Computed values

compound  symmetry  case  method  remark  result
reaction IrF6* + B* → IrF5* + BF* on the Ir(100) surface  -  -  optB88-vdW//rev-vdW-DF2  the same calculation in rev-vdW-DF2 missed its lab check  activation energy relative to the separately adsorbed reactants 0.65 eV
InAlP2  P-4m2  interstitial Si  DFT (r2SCAN)  the spin is unsure; a lower state may be missing; the guest may have taken a host atom's site  unpaired electron number in the q = +4 state 0.0
an extra Y atom in hydrogenated amorphous silicon carbonitride (SiCN:H) with 21% H  -  charge +3, Fermi level at mid-gap, mean over cells' lowest sites  HSE06 on r2SCAN geometries  not checked against measurements; the glass is a bond-switching model; the guest binds to a flaw of the glass in some cells; the glass settled further in some cells  E_sol (ref. free Y atom) -4.55 eV
ferroelectric orthorhombic HfO2  -  carbon at the oxygen position, oxygen site having 4 hafnium neighbours, mean distance 2.18 Å, excess of spin-up over spin-down worth 0 μB at charge +6 and 1 μB at charge +5, charge +5 relaxed to a metastable form  DFT (r2SCAN)  it has rearranged away from the named sites; one charge is never the lowest (negative U); an unsure charge correction; a lower structure may be missing; such values missed their lab check  reorganization energy in charge state +6, from the optimized geometry of charge state +5 1.17 eV; Huang–Rhys factor on the q = +6 potential energy surface, starting from the q = +5 structure 33; energy of the effective phonon mode at charge +6, 1D configuration coordinate for the +6/+5 transition 29 meV; energy of the effective phonon mode at charge +5, 1D configuration coordinate for the +6/+5 transition 28 meV; 0 K emission peak width (FWHM) for capture of a VBM hole by the +5 charge state 0.53 eV
(110) surface of molybdenum, initially bare, with 7.2 sulfur atoms added per square nanometer  -  recoil ejection of MoS from the surface, MoS kicked as a unit along the outward surface normal, shared ligands included, bound by 10 Mo-Mo, 1 Mo-S and 3 S-Mo bonds, Mo 1.72 Å below the topmost atom, 0.84 nm² supercell, T = 0 K, one 11.58 eV recoil trajectory  r2SCAN molecular dynamics  -  ΔPE at 13.98 fs 1.90 eV; ΔPE at 27.99 fs 3.75 eV; ΔPE at 43.03 fs 5.00 eV; ΔPE at 60.42 fs 6.27 eV; ΔPE at 84.27 fs 7.82 eV; ΔPE at 108.74 fs 8.71 eV
cubic La2O3  Ia-3, No. 206  sulfur at the oxygen position  DD-RSH-CAM  a further charge may be stable  highest thermodynamically stable charge state 6 e; q_min (lowest stable charge state) -1 e
MoP(PF3)3* dissociation to Mo(PF3)3* and P* on the Mo/N termination of β-Mo2N(001)  -  -  r2SCAN+rVV10//rev-vdW-DF2  the same calculation in rev-vdW-DF2 missed its lab check; the program warned about an electronic state; no saddle was found on the path  Ea along the proposed path (from the adsorbed reactant) 0.14 eV
Ge(111) with 100% of its topmost atoms present as Ge–H (one H each)  -  band of the symmetric N-C stretch of CH3 bonded to N (3 modes per cell) at the reacting site after the step Ge-H* + Hf(NMe2)4 → Ge-Hf(NMe2)3* + HNMe2, 1.2 nm² per periodic cell  DFT (PBEsol)  the product may have lower forms  bond length averaged over the stretching bonds 1.447 Å
cubic intermetallic AuAl2  Fm-3m, No. 225  free-standing [110] NW (diameter 0.57 nm), 6-atom Al4Au2 repeat unit, axial transport at 300 K  PBEsol + non-self-consistent spin-orbit coupling on rescaled r2SCAN geometries  not checked against measurements; partly reconstructed from the ideal cut; run without spin, though it may be magnetic  ballistic quantum conductance at ΔEF = -0.2 eV 2.76 G₀; ballistic quantum conductance at ΔEF = -0.1 eV 1.93 G₀; ballistic quantum conductance at ΔEF = +0.1 eV 1.98 G₀; ballistic quantum conductance at ΔEF = +0.2 eV 2.66 G₀
orthorhombic N2OSi2  Cmc21, No. 36  sinoite, cell setting a > b > c, stretched along [100] with the remaining stresses relaxed  DFT (r2SCAN)  past the first instability in r2SCAN  elastic strain energy per atom under a tensile strain of 30% 831.3 meV per atom; elastic strain energy per atom under a tensile strain of 31.7% 910.9 meV per atom; elastic strain energy per atom under a tensile strain of 32.5% 946.7 meV per atom; elastic strain energy per atom under a tensile strain of 33.1% 975.4 meV per atom
F-terminated α-Al2O3(0001) (10.2 F/nm²)  -  ligand transfer F* + SiHCl(CH3)2 → H* + SiFCl(CH3)2, which hands H to a top Al atom (originally bonded to 2 O and 2 F), 1.37 nm² slab cell  rev-vdW-DF2//r2SCAN+rVV10  r2SCAN+rVV10 missed its lab check on barriers; a more strongly bound state lies off this path; the starting site has a lower form  overall energy barrier, desorption included (largest energy rise from any state to any later state) 0.70 eV
amorphous In-Ga oxide (In:Ga = 2:1)  -  O atom (bonded to 3 In and 1 Ga; 3.68 Å from the defect) at interstitial H (charge -1; as a hydroxyl; nearest metals Ga at 2.4 Å, In at 2.5 Å, In at 2.7 Å, In at 2.9 Å and In at 3.0 Å)  DFT (r2SCAN)  such values missed their lab check; a learned potential made the glass; the structure isn't a minimum in HSE06; it may ionize in a larger cell; metals trap two of the electrons, and in HSE06 such forms are almost never as stable as charge +1  NQCC C_Q for ¹⁷O 2.01 MHz; quadrupolar asymmetry parameter ηQ 0.56
the transition state of the gas-phase protolysis W(OH)F5 + H2O → W(OH)2F4 + HF  -  singlet path  ωB97X-D3(BJ)  -  distance between the H and F atoms of the bond being made 1.08 Å; Mayer bond order of the forming H-F bond 0.59
HfSiO4  I41/amd  Ti on Hf's site next to a vacancy of Si, charge -3, spin 1/2, about Cs symmetry, nucleus: Hf with 8 O at 1.97 to 2.40 Å, 2.12 Å from the atom with the most spin  hybrid DFT (HSE06)  -  spin density integrated over the atom's Voronoi cell -0.006 electrons; d-projected spin magnetization within the atom's PAW sphere -0.007 electrons
AlN(10-10) with all top-layer Al and N atoms singly terminated by OH and H, respectively  -  etch step *Al + *OH + HI(g) → *Al-I + H2O(g) (HI turning OH into H2O), A_cell = 0.93 nm²  HSE06-D3(BJ)//r2SCAN+rVV10  not checked against measurements; the surface is metastable, as it has a lower form  reaction energy ΔEr (free reactants → free products) -0.32 eV; ΔEr for the most favorable site identified (isolated reactants → isolated products) -0.32 eV
decomposition of Co(CO)4* to Co(CO)3* + CO* on CH3-covered Co/Si-terminated CoSi(100) at 5.1 CH3/nm²  -  slab cell with a surface area of 1.17 nm²  optB88-vdW//rev-vdW-DF2  the same calculation in rev-vdW-DF2 missed its lab check on clean surfaces' barriers; the barrier may be too low, as DFT didn't follow the whole path; no saddle was found on the path; the clean surface's value is doubtful  change in peak energy of the proposed reaction pathway from the clean surface, both referenced to the gas phase 0.42 eV